Computed values

r²SCAN gives TiFeRhAl (P42/mmc) a volume of 13.0 Å³ per atom.
r²SCAN predicts that CaO2 (Pa-3) has a volume of 13.2 Å³ per atom.
r2SCAN+U gives Ni3 O6 Si1 (R3, #146) a volume of 8.9 Å³ per atom.
r²SCAN gives tantalum phosphide (TaP) (P-6m2, #187) a volume of 15.8 Å³ per atom.